Computed values

When a (0001) slab of hcp germanium (P6$_3$/mmc, #194) (5.0 Å film) is calculated with PW91, the electronic DOS in a window of about ±0.2 eV centered on the Fermi energy is 0.256 states/eV per atom. When a (0001) film of elemental silver (about 10 Å thick, with Al for the outermost Ag) is calculated with PBEsol, the electronic DOS in a window of about ±0.2 eV centered on the Fermi energy is 0.362 states/eV per atom. We ran revPBE on a (100) slab of RhCuAl$_4$ (I422, #97) (12.0 Å film) and found that its electronic DOS in a window of about ±0.2 eV centered on the Fermi energy is 0.432 states/eV per atom. We ran PBEsol on a (110) slab of MnFeNi$_2$ (Pmmm, #47) (8.1 Å film) (remark: not the ground state) and found that its electronic DOS in a window of about ±0.2 eV centered on the Fermi energy is 1.186 states/eV per atom, its spin polarization around the Fermi energy is -17.78 % and its largest on-site spin moment is 3.448 μB. We ran PBE on the (100) surface of SrAgCoAs2 (P4/nmm) (8.7 Å film) and found that its electronic DOS in a window of about ±0.2 eV centered on the Fermi energy is 0.688 states/eV per atom. When a (10-10) film of chromium monotelluride (about 10 Å thick, with S for the outermost Te) is calculated with LDA (VWN), the electronic DOS in a window of about ±0.2 eV centered on the Fermi energy is 0.732 states/eV per atom, the spin polarization around the Fermi energy is 36.88 % and the largest on-site spin moment is 3.440 μB. When a (11$\bar{2}$0) slab of LiIr (P$\bar{6}$m2, #187) (6.6 Å film) is calculated with PBEsol, the electronic DOS in a window of about ±0.2 eV centered on the Fermi energy is 0.976 states/eV per atom. When a (001) slab of FeB-type titanium monosilicide (9.9 Å film) is calculated with PBE, the electronic DOS in a window of about ±0.2 eV centered on the Fermi energy is 0.834 states/eV per atom.